Simulation summary

compound, space group, method, remark, DOS within ~0.4 eV of E_F [states/eV per atom], spin polarization ratio near the Fermi energy [%], largest atomic spin magnetic moment [μB]
Fe2Sb2O7, C2/m, WC, not the ground state, 0.483, -87.27, 3.631